First-principles data

- RbHS (space group P21/m): r²SCAN lattice constant a 4.595 Å, lattice constant b 5.133 Å, lattice constant c 6.901 Å, density 2.469 g/cm³, mean distance to the nearest neighbour 1.918 Å, β of the conventional cell 101.6 °
- Ba$_2$InNi$_2$ (space group R$\bar{3}$m), pressure: 4 GPa: GGA-PBEsol lattice constant a 4.294 Å, lattice constant c 25.52 Å, density 6.197 g/cm³, mean distance to the nearest neighbour 2.680 Å, shortest distance from Ni to its first shell of neighbours 2.521 Å, longest distance from Ni to its first shell of neighbours 2.919 Å
- ZrReSn2S8 (space group No. 12): r²SCAN lattice constant a 12.60 Å, lattice constant b 7.445 Å, lattice constant c 7.047 Å, density 4.602 g/cm³, mean distance to the nearest neighbour 2.466 Å, β of the conventional cell 122.7 °
- chalcopyrite-type zinc silicon phosphide: r²SCAN lattice constant a 5.377 Å, lattice constant c 10.47 Å, density 3.411 g/cm³, mean distance to the nearest neighbour 2.283 Å, shortest distance from Zn to its first shell of neighbours 2.362 Å, longest distance from Zn to its first shell of neighbours 2.362 Å; vs experiment: a = 5.399 Å (chalcopyrite, 298 K), density 3.35 g/cm³ (298 K, pycnometry)
- Al2Tl2SSe3 (space group P3m1), -3% biaxial strain in the (0001) plane: r²SCAN lattice constant a 3.612 Å, lattice constant c 15.63 Å, density 6.877 g/cm³, mean distance to the nearest neighbour 2.688 Å, shortest distance from Se to its first shell of neighbours 2.524 Å, longest distance from Se to its first shell of neighbours 2.538 Å
- Al$_2$GaIn$_2$P$_5$ (space group I$\bar{4}$m2): r²SCAN lattice constant a 3.983 Å, lattice constant c 28.29 Å, density 3.760 g/cm³, mean distance to the nearest neighbour 2.414 Å
- Hg$_2$MgSe$_3$ (space group Cm): HSE lattice constant a 7.465 Å, lattice constant b 12.93 Å, lattice constant c 4.333 Å, density 6.460 g/cm³, mean distance to the nearest neighbour 2.612 Å, mean distance from Se to its 4 nearest neighbours 2.642 Å
- AgPN2 (space group No. 122): r²SCAN lattice constant a 4.868 Å, lattice constant c 7.447 Å, density 6.279 g/cm³, mean distance to the nearest neighbour 1.831 Å, shortest distance from N to its first shell of neighbours 1.642 Å, longest distance from N to its first shell of neighbours 1.642 Å